1. Al1 Cs1 Te2 (C2/c): DFT-r2SCAN mass per unit volume 4.09 g cm⁻³, energy relative to competing phases -98 meV atom⁻¹, cohesive energy 3.22 eV/atom
2. As4 Cd1 La2 (Pm): DFT-r2SCAN mass per unit volume 6.38 g cm⁻³, energy relative to competing phases 32 meV atom⁻¹, cohesive energy 4.00 eV/atom, DOS at the Fermi level 0.11 per eV per atom
3. Ba2 S2 Se2 Zr1 (Pnma): DFT-r2SCAN mass per unit volume 4.28 g cm⁻³, energy relative to competing phases 146 meV atom⁻¹, cohesive energy 5.01 eV/atom
4. Ge1 Ho2 Mg1 O6 (P2_1/c): DFT-HSE06 mass per unit volume 8.05 g cm⁻³, energy relative to competing phases 9 meV atom⁻¹